DFT results

formula, space group, functional, result
C22H30O6S2, P-1, r2SCAN+rVV10, mean Bader basin volume (C) 9.2 Å³; mean Bader basin volume (H) 6.6 Å³; mean Bader basin volume (O) 16.4 Å³; mean Bader basin volume (S) 6.7 Å³
BaMnBr6, "C2/c, #15", r2SCAN+U+rVV10, mean Bader basin volume (Ba) 26.3 Å³; mean Bader basin volume (Mn) 9.8 Å³; mean Bader basin volume (Br) 34.7 Å³
MgPd3Zn3, "R-3m, #166", DFT-r2SCAN, mean Bader basin volume (Mg) 5.9 Å³; mean Bader basin volume (Pd) 20.6 Å³; mean Bader basin volume (Zn) 14.3 Å³
NbFe6Ge6, "P6/mmm, #191", DFT-r2SCAN, mean Bader basin volume (Nb) 15.1 Å³; mean Bader basin volume (Fe) 11.1 Å³; mean Bader basin volume (Ge) 15.9 Å³
Mg4ZnIn3, "P4/mmm, #123", DFT-r2SCAN, mean Bader basin volume (Mg) 7.8 Å³; mean Bader basin volume (Zn) 31.7 Å³; mean Bader basin volume (In) 36.1 Å³
Pb5Cu2(CO3)(SO4)3(OH)6, Pmn21, r2SCAN+U+rVV10, mean Bader basin volume (Pb) 22.3 Å³; mean Bader basin volume (Cu) 9.5 Å³; mean Bader basin volume (H) 1.8 Å³; mean Bader basin volume (C) 3.4 Å³; mean Bader basin volume (S) 3.6 Å³; mean Bader basin volume (O) 14.6 Å³
ZrRhGa2, "Cmcm, #63", DFT-r2SCAN, mean Bader basin volume (Zr) 14.6 Å³; mean Bader basin volume (Rh) 19.9 Å³; mean Bader basin volume (Ga) 15.6 Å³
Tl5AuCl8, "I-4, #82", r2SCAN+rVV10, mean Bader basin volume (Tl) 30.9 Å³; mean Bader basin volume (Au) 21.3 Å³; mean Bader basin volume (Cl) 28.4 Å³
KCoTiS3, "P2_1/m, #11", DFT-r2SCAN, mean Bader basin volume (K) 20.6 Å³; mean Bader basin volume (Co) 11.8 Å³; mean Bader basin volume (Ti) 9.1 Å³; mean Bader basin volume (S) 26.9 Å³
Sc2Pd2Ag, "C2/c, #15", DFT-r2SCAN, mean Bader basin volume (Sc) 11.4 Å³; mean Bader basin volume (Pd) 22.9 Å³; mean Bader basin volume (Ag) 22.0 Å³
IrCdTlH6, P312, DFT-r2SCAN, mean Bader basin volume (Ir) 19.7 Å³; mean Bader basin volume (Cd) 19.4 Å³; mean Bader basin volume (Tl) 33.0 Å³; mean Bader basin volume (H) 7.5 Å³
MnAmSbO6, P-31c, r2SCAN+U, mean Bader basin volume (Mn) 6.7 Å³; mean Bader basin volume (Am) 18.1 Å³; mean Bader basin volume (Sb) 8.9 Å³; mean Bader basin volume (O) 13.5 Å³
CsNa2I3, "Immm, #71", r2SCAN+rVV10, mean Bader basin volume (Cs) 41.1 Å³; mean Bader basin volume (Na) 10.7 Å³; mean Bader basin volume (I) 59.6 Å³
quaternary Heusler MnFeNiGa, "F-43m, #216", DFT-r2SCAN, mean Bader basin volume (Mn) 10.9 Å³; mean Bader basin volume (Fe) 12.2 Å³; mean Bader basin volume (Ni) 12.8 Å³; mean Bader basin volume (Ga) 12.8 Å³
Ni3TiSn2(PO4)6, "R3, #146", r2SCAN+U, mean Bader basin volume (Ni) 8.8 Å³; mean Bader basin volume (Ti) 7.0 Å³; mean Bader basin volume (Sn) 11.0 Å³; mean Bader basin volume (P) 2.9 Å³; mean Bader basin volume (O) 14.9 Å³
Mo2IrPd, "Pmm2, #25", DFT-r2SCAN, mean Bader basin volume (Mo) 13.3 Å³; mean Bader basin volume (Ir) 17.4 Å³; mean Bader basin volume (Pd) 15.3 Å³
Mg2Pd3Ag, Cmmm, DFT-r2SCAN, mean Bader basin volume (Mg) 5.6 Å³; mean Bader basin volume (Pd) 22.0 Å³; mean Bader basin volume (Ag) 17.4 Å³
perovskite NaOsO3, -, DFT-r2SCAN, mean Bader basin volume (Na) 7.5 Å³; mean Bader basin volume (Os) 10.6 Å³; mean Bader basin volume (O) 12.0 Å³
LaCoIrSn2, "P4/nmm, #129", DFT-r2SCAN, mean Bader basin volume (La) 22.1 Å³; mean Bader basin volume (Co) 17.1 Å³; mean Bader basin volume (Ir) 23.2 Å³; mean Bader basin volume (Sn) 21.4 Å³
IrPCl2, "P3m1, #156", r2SCAN+rVV10, mean Bader basin volume (Ir) 17.2 Å³; mean Bader basin volume (P) 12.1 Å³; mean Bader basin volume (Cl) 25.4 Å³
TlBiCdF6, "P-31c, #163", DFT-r2SCAN, mean Bader basin volume (Tl) 32.8 Å³; mean Bader basin volume (Bi) 18.4 Å³; mean Bader basin volume (Cd) 15.0 Å³; mean Bader basin volume (F) 18.0 Å³
Cs2K4Zn2O5, C2/m, DFT-r2SCAN, mean Bader basin volume (Cs) 35.6 Å³; mean Bader basin volume (K) 19.9 Å³; mean Bader basin volume (Zn) 14.7 Å³; mean Bader basin volume (O) 18.6 Å³
Sr3Au3Zn8, "C2/m, #12", DFT-r2SCAN, mean Bader basin volume (Sr) 18.2 Å³; mean Bader basin volume (Au) 27.9 Å³; mean Bader basin volume (Zn) 18.0 Å³
Rb2ThRe2N6, "C2/m, #12", DFT-r2SCAN, mean Bader basin volume (Rb) 26.3 Å³; mean Bader basin volume (Th) 19.5 Å³; mean Bader basin volume (Re) 16.3 Å³; mean Bader basin volume (N) 19.3 Å³
Ti2Nb2Rh, "I4/mmm, #139", DFT-r2SCAN, mean Bader basin volume (Ti) 11.0 Å³; mean Bader basin volume (Nb) 18.9 Å³; mean Bader basin volume (Rh) 21.8 Å³
Ba2AgZn3Bi4, "P-4m2, #115", r2SCAN+rVV10, mean Bader basin volume (Ba) 29.0 Å³; mean Bader basin volume (Ag) 24.0 Å³; mean Bader basin volume (Zn) 19.5 Å³; mean Bader basin volume (Bi) 35.6 Å³
Ba5Ga5Si, "P-6m2, #187", DFT-r2SCAN, mean Bader basin volume (Ba) 30.2 Å³; mean Bader basin volume (Ga) 25.6 Å³; mean Bader basin volume (Si) 52.7 Å³
CsNaGe2Cl6, "C2/c, #15", r2SCAN+rVV10, mean Bader basin volume (Cs) 38.6 Å³; mean Bader basin volume (Na) 10.4 Å³; mean Bader basin volume (Ge) 22.0 Å³; mean Bader basin volume (Cl) 33.5 Å³
MgNiMoO(PO4)2, "Pnma, #62", r2SCAN+U, mean Bader basin volume (Mg) 5.9 Å³; mean Bader basin volume (Ni) 9.0 Å³; mean Bader basin volume (Mo) 11.1 Å³; mean Bader basin volume (P) 2.7 Å³; mean Bader basin volume (O) 15.0 Å³
Mg3WO6, "R-3, #148", DFT-r2SCAN, mean Bader basin volume (Mg) 4.8 Å³; mean Bader basin volume (W) 8.4 Å³; mean Bader basin volume (O) 14.3 Å³
Tl3Y2AcSe6, C2/m, r2SCAN+rVV10, mean Bader basin volume (Tl) 31.5 Å³; mean Bader basin volume (Y) 15.5 Å³; mean Bader basin volume (Ac) 25.3 Å³; mean Bader basin volume (Se) 35.4 Å³
ZrNiAs, Pnma, DFT-r2SCAN, mean Bader basin volume (Zr) 14.1 Å³; mean Bader basin volume (Ni) 13.0 Å³; mean Bader basin volume (As) 18.9 Å³